Computed values

HSEsol+SOC predicts that MgZnTe2 in I-42d (+1% biaxial strain in the (110) plane) has a calculated min. direct gap of 2.332 eV, an E$_{strained}$ − E$_{unstrained}$ of 1.430 meV/atom and an avg. in-plane stress (+ = tension) of 0.749 GPa.
LDA (VWN) predicts that double perovskite Ba$_2$ScNbO$_6$ has a calculated min. direct gap of 2.688 eV.
DD-PBE0 predicts that SrO$_3$ in Aea2, no. 41 has a calculated min. direct gap of 6.479 eV.
MS-PBEl gives TaSe$_2$H in R3m, no. 160 (on the lattice of TaS2H) a calculated min. direct gap of 1.988 eV.
Hartree-Fock predicts that Li$_2$CdSnBr$_6$ in R3, no. 146 has a calculated min. direct gap of 9.211 eV.
PBEsol gives GaB$_2$NAs$_2$ in P3m1, no. 156 (at 6 GPa) (remark: doubtful: the gap is so narrow that the bands may be crossed or inverted) a calculated min. direct gap of 0.097 eV.
HISS gives GeZr2S3Se3 in P3m1 (+1.5% biaxial strain in the (10-10) plane, other dimensions held) a calculated min. direct gap of 1.660 eV.
RS-DDH gives In2Al3As3P2 in R3m (+1% biaxial strain in the (0001) plane, other dimensions held) a calculated min. direct gap of 1.930 eV.
HSE06 predicts that Pb$_2$CdSnTe$_4$ in R3m, no. 160 (-1% uniaxial strain along [0001]) has a calculated min. direct gap of 0.919 eV, an E$_{strained}$ − E$_{unstrained}$ of 0.470 meV/atom and a uniaxial tensile stress (negative in compression) of -0.420 GPa.
B3PW91 predicts that Ga$_4$B$_3$P$_7$ in R3m, no. 160 has a calculated min. direct gap of 2.344 eV.
PBEsol predicts that Cd$_2$Zn$_3$S$_5$ in I$\bar{4}$m2, no. 119 has a calculated min. direct gap of 1.481 eV.
LDA predicts that SrBeSbH in P3m1, no. 156 (-3% uniaxial strain along [0001]) has a calculated min. direct gap of 1.841 eV.
ωB97X gives HfZrGe2O8 in I-4m2 (-1.5% biaxial strain in the (100) plane) a calculated min. direct gap of 11.77 eV.
HSE06 gives Al$_2$AsSb in I$\bar{4}$2d, no. 122 (-1.2% biaxial strain in the (001) plane) a calculated min. direct gap of 1.936 eV.
HSEsol predicts that SiSn in Cm, no. 8 (remark: doubtful) has a calculated min. direct gap of 0.519 eV.
MGGAC predicts that LiPbTeF in P4/nmm, no. 129 (at 6 GPa) has a calculated min. direct gap of 1.586 eV.
mBJ predicts that Al$_2$Se$_2$Te in I4$_1$md, no. 109 (at 2 GPa) has a calculated min. direct gap of 3.152 eV.
LDA gives CdPSeS$_2$ in C2/m, no. 12 a calculated min. direct gap of 1.859 eV.
LDA gives AlNbO$_4$ in F$\bar{4}$3m, no. 216 a calculated min. direct gap of 5.029 eV.
rMGGAC gives CsLi$_2$Sb in R$\bar{3}$m, no. 166 a calculated min. direct gap of 1.550 eV.
evGW0@r2SCAN gives SnSi$_7$ in Pmm2, no. 25 a calculated min. direct gap of 0.964 eV.
LDA predicts that Bi6WO12 in R-3 (+1.5% shear strain between [1-100] and [11-20]) has a calculated min. direct gap of 2.541 eV.
B1WC gives Ba$_3$As$_2$Sb in P$\bar{6}$2m, no. 189 a calculated min. direct gap of 1.175 eV.
B1WC predicts that MgPb$_4$S$_5$ in R3m, no. 160 has a calculated min. direct gap of 2.009 eV.